First-principles data

formula  space group  system  method  ionization energy (IE) calculated with the DD-RSH-CAM hybrid functional [eV]  depth of the DD-RSH-CAM conduction band minimum below the vacuum level [eV]
TlOCl  Pmmn  (001) surface, against: water  DD-RSH-CAM, with the vacuum from r2SCAN  9.23  6.26